{"formula": "LaAgRu4O12", "sg": "C2/m", "case": "temperature: 300", "xc": "Boltzmann equation in the hybrid HSE06", "mean width of the phonons, as a share of their frequency, in HSE06 at 300 K [%]": 2.0, "share of the lattice thermal conductivity that is tunnelling between modes in HSE06 at 300 K [%]": 11}
{"formula": "BeZn8As6", "sg": "P-1", "case": "temperature: 300", "xc": "Boltzmann equation in the hybrid HSE06", "mean width of the phonons, as a share of their frequency, in HSE06 at 300 K [%]": 8.2}
{"formula": "Tl2TiSi3O9", "sg": "P63/m", "case": "temperature: 300", "xc": "Boltzmann equation in the hybrid HSE06", "mean width of the phonons, as a share of their frequency, in HSE06 at 300 K [%]": 10.1}
{"formula": "GaTi3Ge3TaO16", "sg": "Cmmm", "case": "temperature: 300", "xc": "Boltzmann equation in the hybrid HSE06", "mean width of the phonons, as a share of their frequency, in HSE06 at 300 K [%]": 2.8}
{"formula": "Rb2CuTaTe4", "sg": "Fddd", "case": "temperature: 300", "xc": "Boltzmann equation in the hybrid HSE06", "mean width of the phonons, as a share of their frequency, in HSE06 at 300 K [%]": 9.8}
{"formula": "Cs2CuCdInS4", "sg": "Cc", "case": "temperature: 300", "xc": "Boltzmann equation in the hybrid HSE06", "mean width of the phonons, as a share of their frequency, in HSE06 at 300 K [%]": 11.1}
{"formula": "CrF2", "sg": "Pbca", "case": "temperature: 300", "xc": "Boltzmann equation in the hybrid HSE06", "mean width of the phonons, as a share of their frequency, in HSE06 at 300 K [%]": 2.8, "share of the lattice thermal conductivity that is tunnelling between modes at 300 K by the Boltzmann equation in HSE06 [%]": 7.84}
{"formula": "EuTa2O6", "sg": "Pnma", "case": "temperature: 300", "xc": "Boltzmann equation in the hybrid HSE06", "mean width of the phonons, as a share of their frequency, in HSE06 at 300 K [%]": 2.1, "share of the lattice thermal conductivity that is tunnelling between modes at 300 K by the Boltzmann equation in HSE06 [%]": 10.94}
{"formula": "NaLiCu2O4", "sg": "P2/m", "case": "temperature: 300", "xc": "Boltzmann equation in the hybrid HSE06", "mean width of the phonons, as a share of their frequency, in HSE06 at 300 K [%]": 13.8}